Calculated properties

formula & symmetry & case & theory & remark & result & lab value \\
\hline
Ti6C3O4 & C2/m & wavelength: 633, thickness: 10 & r2SCAN+rVV10, for the best-conducting or the mean polarisation & - & energy of the lowest plasmon for the best-conducting or the mean polarisation 12.13 eV & - \\
CsBCl4 & I41/amd & - & r2SCAN+rVV10 & - & volume 29 Å³ per atom & - \\
Zn$_2$(HCO$_2$)$_3$(OH) & P1 & - & r2SCAN & - & formation energy -1.1 eV per atom & - \\
Co3 P5 Si1 & Pmn2$_1$ & - & PBEsol & - & density 5.26 g/cm³; states at Fermi level 0.32 per eV per atom & - \\
LiPd2Zn & Fm-3m & - & phonons alone in r2SCAN, at 300 K & - & mean free path of electrons at 300 K in r2SCAN 39.4 nm & - \\
Co1 Cu4 Li3 O8 & C2/m & - & r2SCAN & - & share of sunlight that a flat surface absorbs 68 %; plasmonic quality −ε1/ε2 at 633 nm 0.00; reflectance at 633 nm 33 %; transmittance of daylight through a film 10 nm thick 50 %; contrast of the reflectance between polarisations at 633 nm 18 points; ratio of the second-greatest to the greatest of the three principal plasma energies 0.79 & - \\
KY3Zn4Te2 & R3m & - & r2SCAN & - & magnetic moment 0.0 μB per atom & - \\
CaCr2Al20 & Fd-3m & - & r2SCAN & - & formation energy -0.1 eV per atom & - \\
Ge3 Y1 & Cmcm & - & r2SCAN & - & density 6.15 g/cm³; states at Fermi level 0.28 per eV per atom & - \\
Be3 O24 Si9 Y2 & P6/m & - & r2SCAN & - & density 2.78 g/cm³; energy above competing phases 18 meV/atom; cohesive energy 6.56 eV/atom & - \\
cadmium metaarsenate & P-31m & - & a calculation of effective masses (r2SCAN on HSE06's structure, without spin-orbit coupling) & - & hole mass in the lightest direction 2.16 mₑ; hole mass in the heaviest direction 2.24 mₑ; holes' distance to the next band at their edge 0.28 eV; electrons' least distance to the next band, among the states near their edge 3.04 eV; holes' least distance to the next band, among the states near their edge 0.00 eV & - \\
P2 Se1 Zn4 & I-4m2 & gap: HSE06, wavelength: 589, thickness: 500 & r2SCAN & - & calculated Kane energy of the transition across the least direct gap 1.86 eV & - \\
Bi2 Br1 S4 Y1 & C2/m & - & r2SCAN, of the electrons alone & - & birefringence 0.262; refractive index 2.922 & - \\
CuAl2SiP4 & I-42m & - & a learned potential, quasi-harmonic to first order, on a structure that the potential relaxed and DFT didn't & - & mean linear thermal expansion at 300 K by a learned potential 3.6 10⁻⁶/K; mean Grüneisen parameter at 300 K by a learned potential 0.56; thermal pressure coefficient at 300 K by a learned potential 1.02 MPa/K; thermal expansion along a at 300 K by a learned potential -9.3 10⁻⁶/K; thermal expansion along b at 300 K by a learned potential -9.3 10⁻⁶/K; thermal expansion along c at 300 K by a learned potential 29.3 10⁻⁶/K & - \\
C2 Hg1 N3 & P-1 & - & r2SCAN+rVV10 & without LO-TO splitting & highest zone-center phonon 2284 cm⁻¹ & - \\
Ba3 Cu11 Mg4 & P-3m1 & - & r2SCAN & - & formation energy -0.1 eV per atom & - \\
Ti2 Zr1 & P6/mmm & - & PBEsol, at 300 K with vibrations & - & volume at 300 K with vibrations by PBEsol 18.77 Å³ per atom & - \\
potassium tribromide & R-3m & - & r2SCAN+rVV10 & - & change of the mean refractive index with pressure 53.64 10⁻³ per GPa; largest acousto-optic figure of merit for longitudinal sound 165.67 10⁻¹⁵ s³/kg; largest Brillouin figure n⁷p²/ρv 2297 10⁻⁹ m² s/kg & - \\
Br2 C1 Lu1 Y1 & P3m1 & - & HSE06+D3 & - & calculated least direct gap 1.70 eV; density 6.54 g/cm³; energy above competing phases 4 meV/atom & - \\
In2 K2 O6 Pb1 & C2/m & - & DD-r2SCANH with spin-orbit coupling & - & excess of the least direct gap over the band gap by DD-r2SCANH 0.05 eV & - \\
Ti$_2$TlC MAX phase & - & - & r2SCAN & - & plasma energy in r2SCAN 3.58 eV; resistivity at 300 K of a square wire 8 nm wide in r2SCAN 20.4 μΩ cm; phonon-limited resistivity at 77 K by Ziman's formula in r2SCAN 1.22 μΩ cm; rise of the phonon-limited resistivity with temperature at 300 K 0.42 % per K; Drude lifetime of the electrons at 300 K in r2SCAN 31.2 fs; ratio of the highest to the lowest resistivity by direction in r2SCAN 5.23 & - \\
Cr1 I1 Se1 & F-43m & - & r2SCAN & - & electron effective mass 0.57 electron masses & - \\
H1 K2 Nb1 O4 & Pc & - & HSE06 & - & calculated least direct gap 4.25 eV & - \\
Ca1 Cd1 Li1 & Pnma & - & r2SCAN & - & formation energy -0.2 eV per atom & - \\
Pd1 S1 Sn1 & Pca2$_1$ & - & r2SCAN, of the electrons alone, at long wavelengths & - & birefringence 0.254; refractive index 4.793 & - \\
Li$_2$WO$_4$·H$_2$O & P2$_1$ & - & r2SCAN & - & least principal strain coefficient in a field along the polar axis -7.9 pC/N; largest piezoelectric shear coefficient 19.2 pC/N; largest coupling of a shear thickness vibration 9.4 % & - \\
CsTaB2O6 & Cm & start: r²SCAN & G₀W₀@r2SCAN & - & least direct gap by G0W0 from r2SCAN 6.10 eV; excess of the least direct gap over the band gap by G0W0 from r2SCAN 0.41 eV & - \\
BaTiO3 & P63/mmc & - & r2SCAN & - & density 5.70 g/cm³; cohesive energy 6.42 eV/atom & BaTiO3 (tetragonal, P4mm): density 5.9988 g/cm³ (single crystal, 298 K) \\
Cd3 Tm1 & Cmcm & - & PBEsol, fully quasi-harmonic & - & mean linear thermal expansion at 300 K in the full quasi-harmonic approximation by PBEsol 19.6 10⁻⁶/K & - \\
Rh7 Ti1 & Fm-3m & - & r2SCAN & - & magnetic moment 0.0 μB per atom & - \\
BaPbCl4 & P21/m & - & r2SCAN+rVV10 & - & volume 27 Å³ per atom & - \\
Ba3 C3 Co1 N3 & P6$_3$/m & - & r2SCAN & - & magnetic moment 0.0 μB per atom & - \\